Simulation summary

Compound	Symmetry	Case	Theory	Energy of formation [eV]
Hf₂MnPd₉	P4/mmm	neutral Pd monovacancy (V_Pd) (site 2 of 4), 24-atom supercell, elemental reference states	PET-OMat-S (machine-learned potential)	2.19